First-principles data

TiTaN2 [No. 141], Bi-on-Ta substitution (Bi_Ta), alloy with an ordered atomic arrangement by optB86b-vdW on r²SCAN geometries (remark: not checked against measurements) → solution energy of Bi relative to bulk Bi and bulk Ta 7.13 eV
an extra Mg atom in amorphous SrTiO3, charge +2, Fermi level at mid-gap, mean over cells' lowest sites by DD-PBE0 on r²SCAN geometries (remark: not checked against measurements; a learned potential made the glass) → solution energy referenced to the isolated Mg atom -5.05 eV
Pd dissolved interstitially in a-SiCN:H with 39% H, charge state -1, EF at midgap, averaged over the lowest-energy site of each cell by HSE06 on r²SCAN geometries (remark: not checked against measurements; the glass is a bond-switching model) → solution energy referenced to the isolated Pd atom -0.95 eV
RuO2 [No. 136], V_O–Ar complex, 3 Ru and 9 O around Ar, counting the energy to form the vacancy, Ar dissolved from its own gas, removed O placed in a pure O reservoir by r²SCAN (remark: not checked against measurements; run without spin, though r2SCAN would give the crystal moments) → heat of solution without zero-point correction 7.01 eV, solution energy E_sol including zero-point energy 7.06 eV
a-WO3, one He atom, min.-energy site, 1 cell, d(center–nearest atom) = 3.51 Å in pristine glass, min. contact d(He···O) = 3.50 Å by r²SCAN+rVV10 (remark: not checked against measurements; a learned potential made the glass; its cells are open ones, with large voids) → E(host + dissolved gas) − E(host) − E(free gas) -0.02 eV, ZPE term in the dissolution energy 0.01 eV
IrSi [No. 62], Pt-on-Ir substitution (Pt_Ir) by optB86b-vdW on r²SCAN geometries (remark: not checked against measurements) → solution energy of Pt relative to bulk Pt and bulk Ir -0.31 eV
added Hf atom in a-Ti47N33O20, starting positions at the largest voids, after relaxation, mean over sites by PBEsol on r²SCAN geometries (remark: not checked against measurements; a learned potential made the glass) → E_sol vs. bulk Hf -1.03 eV
Ti2AlN [No. 194], Cd-on-N substitution (Cd_N) by optB86b-vdW on r²SCAN geometries (remark: not checked against measurements) → E_sol(Cd) vs. bulk Cd and N2 10.45 eV
Nb2N [No. 162], Ge-on-Nb substitution (Ge_Nb) by r²SCAN (remark: not checked against measurements) → solution energy of Ge relative to bulk Ge and bulk Nb 3.12 eV
Ni3Si [No. 221], He in an interstitial position (He_i), ground-state configuration, 3 Ni and 1 Si around He, gaseous He as reservoir by r²SCAN+rVV10 on rescaled r²SCAN geometries (remark: not checked against measurements) → heat of solution without zero-point correction 5.17 eV, energy of solution corrected for zero-point vibrations using r2SCAN frequencies 5.28 eV
borosilicate glass with four B to 15 Si (modelled as Si30B8O72), one H2O molecule, at one cell's lowest site, centred 2.04 Å from the nearest atom of the undisturbed glass, closest contact O to B 1.63 Å by PBE0-D3(BJ) on r²SCAN+rVV10 geometries (remark: not checked against measurements; the glass is a bond-switching model) → E(host + dissolved gas) − E(host) − E(free gas) -0.76 eV
Ta [No. 229], substitutional La (La_Ta) by PBEsol on r²SCAN geometries (remark: not checked against measurements) → E_sol(La) vs. bulk La 2.20 eV
added cobalt atom in amorphous SiO2 with OH/Si = 1/6, charge state +3, EF at midgap, averaged over the lowest-energy site of each cell by DD-PBE0 on r²SCAN geometries (remark: not checked against measurements; the glass is a bond-switching model; charge or spin leaves the guest in some cells; an electronic state is unsure; this method may prefer other sites) → solution energy referenced to the isolated Co atom 2.62 eV
NiAl [Pm-3m], V on Al's site, rich limits set by the pure elements or spontaneous vacancies, ignoring other compounds by RPBE on r²SCAN geometries (remark: not checked against measurements) → solution energy of V under Ni-rich conditions, relative to bulk V -0.06 eV, solution energy of V under Al-rich conditions, relative to bulk V 0.98 eV
a-ZrSiO4, one Ar atom, min.-energy site, 1 cell, d(center–nearest atom) = 2.42 Å in pristine glass, min. contact d(Ar···O) = 2.65 Å by r²SCAN on r²SCAN+rVV10 geometries (remark: not checked against measurements; a learned potential made the glass) → E(host + dissolved gas) − E(host) − E(free gas) 0.75 eV
ZrB2 [No. 191], Sb-on-B substitution (Sb_B) by optB86b-vdW on r²SCAN geometries (remark: not checked against measurements; may not be converged with the cell's size) → solution energy of Sb relative to bulk Sb and bulk B 7.44 eV
TiB2 [No. 191], Ga-on-B substitution (Ga_B), element-rich limits at μi = μi(pure element) or where a vacancy formation energy reaches zero, other compounds neglected by optB86b-vdW on r²SCAN geometries (remark: not checked against measurements; may not be converged with the cell's size) → solution energy of Ga under Ti-rich conditions, relative to bulk Ga 2.50 eV, solution energy of Ga under B-rich conditions, relative to bulk Ga 4.14 eV
MoP [P-6m2], interstitial O, most stable site, O next to 3 Mo and 6 P, O taken from H2O with release of H2 by r²SCAN (remark: not checked against measurements) → heat of solution without zero-point correction 2.72 eV, solution energy E_sol including zero-point energy 2.51 eV
NiSi2 [Fm-3m], Mn on Si's site, rich limits set by the pure elements or spontaneous vacancies, ignoring other compounds by RPBE on r²SCAN geometries (remark: not checked against measurements) → solution energy of Mn under Ni-rich conditions, relative to bulk Mn -0.64 eV, solution energy of Mn under Si-rich conditions, relative to bulk Mn -0.17 eV
added Zn atom in a-ZrSiO4, charge state 0, averaged over the lowest-energy site in each cell by r²SCAN (remark: not checked against measurements; a learned potential made the glass) → E_sol vs. bulk Zn 1.38 eV, solution energy referenced to the isolated Zn atom -0.10 eV
Ti2CN [No. 141], Li in an interstitial position (Li_i), alloy with an ordered atomic arrangement by optB86b-vdW on r²SCAN geometries (remark: not checked against measurements) → E_sol(Li) vs. bulk Li 3.97 eV
ZrN [No. 225], Os in an interstitial position (Os_i) by RPBE on r²SCAN geometries (remark: not checked against measurements; it pushes an atom of N off its site) → E_sol(Os) vs. bulk Os 9.54 eV
NbAl3 [No. 139], Ga-on-Al substitution (Ga_Al), most favorable crystallographically distinct site, rich conditions limited only by the pure elements or spontaneous vacancies, no other intermetallics or compounds included by RPBE on r²SCAN geometries (remark: not checked against measurements) → solution energy of Ga under Nb-rich conditions, relative to bulk Ga -0.45 eV, solution energy of Ga under Al-rich conditions, relative to bulk Ga 0.11 eV
added Pt atom in a-SiN:H (H content 20 at.%), charge state +1, EF at midgap, averaged over the lowest-energy site of each cell by DD-PBE0 on r²SCAN geometries (remark: not checked against measurements; the glass is a bond-switching model; the glass settled further in some cells; this method may prefer other sites) → solution energy referenced to the isolated Pt atom -2.80 eV